{"compound": "monoclinic Na₂ZrSe₃", "space_group": "C2/m", "system": "(010) slab, 12.0-Å-thick slab", "method": "PBEsol", "valence band maximum below the vacuum level [eV]": 5.71}
{"compound": "tetragonal CsMgBi", "space_group": "P4/nmm", "system": "(100) slab, 10.0-Å-thick slab", "method": "HSE12s", "valence band maximum below the vacuum level [eV]": 3.32}
{"compound": "monoclinic SrW₂O₆", "space_group": "C2/m", "system": "(010) slab, 17.6-Å-thick slab", "method": "v2-sregTM", "valence band maximum below the vacuum level [eV]": 6.04}
{"compound": "Li2GeF6", "space_group": "P42/mnm", "system": "(100) surface, 9.2 Å film", "method": "r2SCAN", "valence band maximum below the vacuum level [eV]": 8.30}
{"compound": "CsCeS2", "space_group": "R-3m", "system": "(11-20) surface, 4.2 Å film", "method": "vdW-DF-cx+SOC", "valence band maximum below the vacuum level [eV]": 2.47}
{"compound": "rhombohedral ordered AlP₀.₅Sb₀.₅", "space_group": "R3m", "system": "(112̄0) slab, 8.2-Å-thick slab", "method": "HSEsol", "valence band maximum below the vacuum level [eV]": 5.53}
{"compound": "monoclinic Y₃Sc₂AlN₆", "space_group": "C2/m", "system": "(010) slab, 14.7-Å-thick slab", "method": "LDA", "valence band maximum below the vacuum level [eV]": 3.16}
{"compound": "rhombohedral InGaSSe₂", "space_group": "R3m", "system": "two-dimensional crystal, 3-layer stack", "method": "HSE06+D3(BJ)", "remark": "doubtful: the run may have ended in a false, metastable or unconverged electronic or spin state", "valence band maximum below the vacuum level [eV]": 4.24}
{"compound": "orthorhombic KGaH₂", "space_group": "Cmcm", "system": "(001) slab, 9.0-Å-thick slab", "method": "r2SCAN-L", "valence band maximum below the vacuum level [eV]": 2.92}
{"compound": "ZnO", "space_group": "Pnma", "system": "(001) surface, 5.2 Å film", "lab value": "ZnO (P63mc): ionisation energy 7.7 eV (hole-blocking layer, quoted as HOMO level)", "method": "PBEsol", "valence band maximum below the vacuum level [eV]": 5.38}
{"compound": "trigonal YScCu₂O₄", "space_group": "P3̄m1", "system": "(112̄0) slab, 5.0-Å-thick slab", "method": "r2SCAN+rVV10", "valence band maximum below the vacuum level [eV]": 3.95}
{"compound": "monoclinic ordered Hf₀.₅Zr₀.₅O₂", "space_group": "Pc", "system": "(010) slab, 15.1-Å-thick slab", "method": "r2SCAN", "valence band maximum below the vacuum level [eV]": 7.38}
{"compound": "Al5P2AsSb2", "space_group": "R3m", "system": "(11-20) surface, 8.2 Å film", "method": "PBEsol", "valence band maximum below the vacuum level [eV]": 5.14}
{"compound": "Sr₂NF", "system": "(001) surface slab, thickness ≈ 13 Å, H substituted for the outermost F", "method": "HISS+SOC", "valence band maximum below the vacuum level [eV]": 3.21}
{"compound": "monoclinic V₂Sn₃S₁₀", "space_group": "C2/m", "system": "two-dimensional crystal, 2-layer stack", "method": "r2SCAN+D3(BJ)", "valence band maximum below the vacuum level [eV]": 6.51}
{"compound": "monoclinic K₂AgAuS₂", "space_group": "C2/m", "system": "(010) slab, 6.3-Å-thick slab", "method": "HSE06", "valence band maximum below the vacuum level [eV]": 5.35}
{"compound": "tetragonal BeP₂", "space_group": "P4₁2₁2", "system": "(001) slab, 8.5-Å-thick slab", "method": "HSEsol", "valence band maximum below the vacuum level [eV]": 5.94}
{"compound": "cubic LiCaCoH₆", "space_group": "F4̄3m", "system": "(110) slab, 7.1-Å-thick slab", "method": "LAK", "valence band maximum below the vacuum level [eV]": 5.39}
{"compound": "monoclinic ordered BiSbS₀.₅Te₂.₅", "space_group": "P2/m", "system": "two-dimensional crystal, 1-layer", "method": "HSE06+D3", "valence band maximum below the vacuum level [eV]": 5.45}
{"compound": "monoclinic SnTeS₄", "space_group": "C2/m", "system": "two-dimensional crystal, 2-layer stack", "method": "r2SCAN+D3(BJ)-ATM+SOC", "valence band maximum below the vacuum level [eV]": 6.00}
{"compound": "BiAlO₃", "system": "(100) surface slab, ca. 8 Å thick, in the ordered crystal's own setting", "method": "r2SCAN", "valence band maximum below the vacuum level [eV]": 5.76}
{"compound": "trigonal Ca₂PbBr₆", "space_group": "P3̄1m", "system": "(101̄0) slab, 12.6-Å-thick slab", "method": "PBEsol", "valence band maximum below the vacuum level [eV]": 6.41}
{"compound": "rhombohedral PbBi₂Po₄", "space_group": "R3̄m", "system": "two-dimensional crystal, 2-layer stack", "method": "LDA", "valence band maximum below the vacuum level [eV]": 4.65}
{"compound": "In2SeS", "space_group": "Imm2", "system": "sheet, 2 layers", "method": "rVV10", "valence band maximum below the vacuum level [eV]": 5.97}